Computed values

Calculations on a neutral Br vacancy (site 1 of 2) in Cs2IrClBr5 [I4mm] (36-atom cell) with r2SCAN meta-GGA yield a mean density of states in a window of roughly ±0.4 eV centred on EF of 0.616 states/eV per atom, a spin polarisation in the vicinity of the Fermi level of -36.70 %, a net magnetic moment of the simulation cell (spin only) of 2.998 Bohr magnetons and a largest on-site spin moment of 0.528 Bohr magnetons.
With HSE06 hybrid DFT, we obtain for the neutral Ni_Sb defect (site 3 of 3) in tetragonal La2MgNi3Sb4 [No. 115] (supercell size: 30 atoms, reference: pure elements) (remark: doubtful: it includes the strain energy of another functional's geometry) a formation energy of 2.40 eV.
With r2SCAN meta-GGA, we obtain for the tetragonal HfP2Sc (110) surface [No. 141] (9.2 Å thick) a work function φ of 3.79 eV.
With N12, we obtain for the (11-20) surface of Hg2Zn3SeTe4 [R3m] (6.5 Å film) an ionisation energy of 4.99 eV.
With PBEsol+DMFT, we obtain for orthorhombic CoRh7W [No. 42] a highest long-lived on-site d-electron moment in the paramagnetic (PM) phase of 0.659 Bohr magnetons, a largest instantaneous d-shell moment m_inst of 1.627 Bohr magnetons and a ratio of the quasiparticle effective mass to the band mass of 1.382.
Calculations on the Pd_Cu defect in cubic CuMoNbW [No. 216] (1 of 8 replaced) with r2SCAN meta-GGA yield an a of 6.294 Å, a mean dopant-site bond length (CN = 8) of 2.750 Å and a relative change in volume per atom of 0.448 %.
With r2SCAN meta-GGA, we obtain for the C_N defect (next to 2 In, 2 Sc and 2 Y) in monoclinic In3N8Sc4Y [No. 12] (1 of 16 replaced) (remark: doubtful: the moment doesn't fit the electron count, so bands are partly filled on this k-mesh) a net magnetic moment of the simulation cell (spin only) of 0.887 Bohr magnetons and a largest on-site spin moment of 0.375 Bohr magnetons.
With WC, we obtain for the tetragonal AgIn2SnSr (100) surface [No. 107] (9.2 Å thick) a work function φ of 3.78 eV.